Computed values

Task: estimate the r2SCAN result for Ni substituting for Al at the Σ5 (310)[001] symmetric tilt grain boundary in CsCl-type RhAl (most stable site, one solute atom per 0.84 nm²).
Answer: shortest Ni-Al distance from the solute 2.31 Å, shortest Ni-Rh distance from the solute 2.58 Å, Hirshfeld magnetic moment of the Ni solute 0.53 μB and Voronoi volume of the Ni solute 14.1 Å³

Q: What does r2SCAN give for substitutional Ni on the Sc site at the Σ5 (310)[001] symmetric tilt grain boundary in L1₂-ordered Al$_{3}$Sc (preferred segregation site, areal solute density 1/1.06 nm⁻²)?
A: The shortest Ni-Al distance from the solute is 2.30 Å, the shortest Ni-Sc distance from the solute is 2.63 Å, the Bader charge of the Ni solute is -4.06 e and the Voronoi volume of the Ni solute is 12.2 Å³.